Computed values

## Fr2CuAmBr6 [Fm-3m]
r2SCAN+rVV10 results
total DOS at the Fermi energy calculated with SOC: 0.41 per eV per atom

## Mg8Au [I4/mmm]
r²SCAN results
average Mg Bader charge: 0.53 e
average Au Bader charge: -4.27 e